Fe1 Ni1 Te2 (112̄0) surface in P3̄m1, No. 164, 5.8 Å thin film by GGA-PBE (remark: doubtful: it includes the strain energy of another functional's geometry) -> surface energy σ 0.70 J/m2